First-principles data

zincblende Ge0.5Si0.5 in F-43m, No. 216, Ta_i by HSE06 → nearest-neighbour distance d_NN of Ta (neighbour: Si), charge +2 2.44 Å, nearest-neighbour distance d_NN of Ta (neighbour: Si), charge +1 2.43 Å, nearest-neighbour distance d_NN of Ta (neighbour: Si), charge 0 2.42 Å, nearest-neighbour distance d_NN of Ta (neighbour: Si), charge -1 2.43 Å
GeSi3 in P-4m2, interstitial Ta, an ordered alloy by r²SCAN (remark: this charge state isn't settled) → nearest-neighbour distance d_NN of Ta (neighbour: Si), charge +2 2.48 Å, nearest-neighbour distance d_NN of Ta (neighbour: Si), charge +1 2.44 Å